Calculated properties

1. Pt$_{5}$Al$_{6}$ [Immm]: HSE06 calculated band gap 0.0 eV
2. C6H10Br2HgN2S4 [P-1], at 3 GPa: rVV10 effective mass of electrons 1.57 m₀